First-principles data

optB86b-vdW+SOC run on TiNiCo5 [P4/mmm], on the lattice of TiNiPt5 (remark: doubtful) finished: net magnetic moment = 1.13 μB/atom
LDA run on Ga4Mn [Im-3m, cubic] finished: net magnetic moment = 0.00 μB/atom
LDA run on ScMnNiPt [F-43m], on the lattice of ScMnRhPt finished: net magnetic moment = 1.07 μB/atom
HSE06 run on Cu2NiO2 [R-3m, rhombohedral] (remark: doubtful: it relaxed to a cell whose proportions differ from the given one's by over 8%) finished: net magnetic moment = 0.37 μB/atom
PBEsol run on Ba2LaO6Ru [P-1, triclinic], under biaxial strain of +1% in the (100) plane (remark: not the ground state) finished: net magnetic moment = 0.30 μB/atom
PBEsol run on Co3Mn4Pt [Im-3m, cubic] finished: net magnetic moment = 2.12 μB/atom
PBEsol run on FeInRh2 [R-3m, rhombohedral], under biaxial strain of +1% in the (0001) plane (remark: not the ground state) finished: net magnetic moment = 0.00 μB/atom
rVV10 run on PtS3SeV [P3m1, trigonal] finished: net magnetic moment = 0.17 μB/atom
r2SCAN+rVV10 run on Fr2MnI2Cl4 [I4/mmm] finished: net magnetic moment = 0.33 μB/atom
LDA run on MnTe [Cmc21, orthorhombic], uniaxial [100] strain of +0.8% finished: net magnetic moment = 0.00 μB/atom
LDA run on Co2Fe6NiSi3 [Imm2, orthorhombic] finished: net magnetic moment = 1.22 μB/atom
BLYP run on Fe3Ge [Pm-3m], +1.6% biaxial strain in the (001) plane, other dimensions held finished: net magnetic moment = 1.68 μB/atom; vs experiment: unstrained Fe3Ge (cubic L1_2 (ε1), Pm-3m): saturation moment per atom = 1.65 μB (0 K)
SCAN+rVV10 run on NiRh2 [Immm, orthorhombic], constrained to the IrRh2 lattice finished: net magnetic moment = 0.65 μB/atom
PBEsol run on Co3FeNi2 [P2/m, monoclinic] finished: net magnetic moment = 1.45 μB/atom
r²SCAN run on InMnSi [Pmmm, orthorhombic] finished: net magnetic moment = 0.00 μB/atom
optB88-vdW run on N4Ru2TiZr [Pmmm, orthorhombic] finished: net magnetic moment = 0.09 μB/atom
PBEsol run on Ce3GaN [Pm-3m] finished: net magnetic moment = 0.35 μB/atom
rVV10 run on CaFe2Si2 [Fmmm, orthorhombic] finished: net magnetic moment = 0.32 μB/atom
r2SCAN-L run on Ni5Ag [Cmmm], on the lattice of Ni5In finished: net magnetic moment = 0.50 μB/atom
N12 run on FeO4Ta [F222, orthorhombic] finished: net magnetic moment = 0.00 μB/atom
LC-ωPBE run on CoGaK2O4 [Pm, monoclinic], constrained to the K2AuCoO4 lattice finished: net magnetic moment = 0.00 μB/atom
HSE06 run on CGa2Mn2Y [P4/mmm, tetragonal], uniaxial [100] strain of -1% finished: net magnetic moment = 0.97 μB/atom
LDA run on antiperovskite CCo3Zn finished: net magnetic moment = 0.17 μB/atom
r²SCAN run on Pt3Rh [P-6m2, hexagonal], constrained to the Pt3Au lattice finished: net magnetic moment = 0.62 μB/atom